{"formula": "zinc-blende SiC", "case": "Zr replacing C (Zr_C), BTE-RTA, T = 300 K, n_def = 1 × 10^20 cm^-3, charge q = +2, Zr relaxed into a vacancy–Zr_i-like complex, phonon–electron scattering omitted", "xc": "PBEsol (partly with r²SCAN force constants) + T-matrix and Boltzmann transport", "remark": "the same calculation in r2SCAN missed its lab check on dopants that give free carriers; the defect's scattering is probably a little low; may not be converged in the phonon mesh; from a small supercell, whose images affect the defect strongly", "phonon frequency f_50 at 50% of the accumulated κph [THz]": 1.8, "mean free path below which phonons carry 50% of the heat [nm]": 2800}